DFT results

When a (110)-oriented surface of β-zirconium monosilicide (3.5 Å thick film) is calculated with GGA-PBEsol, the density of states within about 0.2 eV of the Fermi energy is 0.974 states/eV per atom. We ran GGA-PBE on a slab cut parallel to the (001) plane of lanthanum dicarbide (roughly 13 Å in thickness, outermost C sites occupied by B) and found that its density of states within about 0.2 eV of the Fermi energy is 0.437 states/eV per atom.